First-principles data

compound	symmetry	method	density [g/cm^3]	decomposition energy ΔEd (compound minus competing phases) [meV per atom]	atomization energy per atom [eV per atom]
K3TaSe4	#40	r2SCAN+rVV10	3.73	48	3.99